Simulation summary

formula  symmetry  method  result  expt.
B2 Ge5 O13  No. 5  PBE  mass per unit volume 1.70 g/cm³; decomposition energy ΔEd (compound minus competing phases) 34 meV/atom; cohesive energy per atom 5.34 eV atom⁻¹  -
La1 Nb1 O6 Ti1  No. 8  r2SCAN  K0 130 GPa  -
calcium carbodiimide (CaCN2)  No. 166  r2SCAN  mass per unit volume 2.30 g/cm³; decomposition energy ΔEd (compound minus competing phases) -453 meV/atom; cohesive energy per atom 5.84 eV atom⁻¹  density 2.29 g/cm³ (hexagonal, 298 K)
Bi1 La1 Ni2 O6  No. 26  r2SCAN+U  average volume per atom 11.4 Å3/atom  -